Calculated properties

[r2SCAN] Bi6 Sc5 Zr5 [Amm2]: PDOS(E_F) of scandium 3d orbitals per eV per atom of Sc = 0.67, PDOS(E_F) of zirconium 4d orbitals per eV per atom of Zr = 0.82, PDOS(E_F) of bismuth 6s orbitals per eV per atom of Bi = 0.008, PDOS(E_F) of bismuth 6p orbitals per eV per atom of Bi = 0.078